Calculated properties

MnRh2Pt3 (C2/c)
functional: r²SCAN
computed band-gap energy: 0.00 eV

Ni7Ge3 (C2/m)
functional: r²SCAN
computed band-gap energy: 0.00 eV

RbNbO(SO4)2 (Pnma)
functional: HSE
computed band-gap energy: 4.63 eV

Hf2FeB2 (Cmmm)
functional: r²SCAN
computed band-gap energy: 0.00 eV

YbLu2Po4 (P2/m)
functional: HSE
computed band-gap energy: 0.74 eV

Sr2ZnO2Br2 (I4/mmm)
functional: r2SCAN+rVV10
computed band-gap energy: 2.22 eV

Ni3PtO6 (P2_1/c)
functional: HSE
computed band-gap energy: 0.00 eV

Li2BaAsP (I4mm)
functional: HSE
computed band-gap energy: 0.82 eV

YMg3Zn8 (R3m)
functional: r²SCAN
computed band-gap energy: 0.00 eV

Ba2CdAsP (Cmc2_1)
functional: HSE
computed band-gap energy: 1.15 eV

C22H14N2 (P-1)
functional: HSE
computed band-gap energy: 3.22 eV

K2Tl2ZnF6 (C2/m)
functional: r²SCAN
computed band-gap energy: 3.88 eV

La6Cu8P8O3 (C222)
functional: HSE
computed band-gap energy: 0.00 eV

BaZnSn2S6 (C2/c)
functional: HSE
computed band-gap energy: 2.29 eV

CaYCuTe2S (Cmcm)
functional: HSE
computed band-gap energy: 1.18 eV

KNa2Tl3Cl6 (C2/m)
functional: HSE
computed band-gap energy: 4.14 eV